{"compound": "WAs₂", "space_group": "Pa3̄, No. 205", "method": "OFR2", "N(E) within ~0.4 eV of EF [states/eV per atom]": 1.293, "ΔE relative to C2/m [meV per atom]": 632.9}